DFT results

PBEsol gives yttrium orthoniobate [Cmmm, No. 65] an enthalpy of formation of -3.13 eV/atom.

PET-OMat-S (machine-learned potential) predicts that ZrAuCu4 [F-43m, No. 216] has an enthalpy of formation of -0.28 eV/atom.